compound; functional; result
second configuration of the Σ9(114) grain boundary in copper; r2SCAN (our DFT code, on a learned potential's structure, mesh ang: 45); specific grain-boundary energy 0.77 J m⁻²
clean Mo Σ3(111) GB; LDA (SIESTA, unrelaxed, basis: single-ζ polarised, mesh ang: 24, reach ang: 9, transmission mesh ang: 90); specific resistance 0.728 fΩ m²
Al migration along Si⁴⁺-O-Si⁴⁺ in amorphous SiO2 (model B, across site 27, Si-O-Si angle 137°); HSE06 (VASP, on relaxed structures, arrangements: 8, force limit: 0.025, mesh: 1); energy after the jump minus energy before -0.01 eV
O/Ir(1 ML)/Pd(111) (ε = -3%); the mean of r2SCAN and BEEF-vdW; "E_ads(O) at 1/4 ML -2.00 eV; oxygen adsorption energy for the coverage step from 1/4 to 1/2 ML -1.47 eV; differential adsorption energy of oxygen on going from 1/2 to 1 monolayer -0.19 eV; adsorbate-induced work function change at 1/4 ML 0.25 eV; ν(O–surface) at 1/4 ML coverage 529 1/cm; ΔE_swap of the top two layers with O adsorbed 0.19 eV atom⁻¹"